r2SCAN predicts that Sc2Fe (I4/mmm) has a Young's modulus of 105 GPa.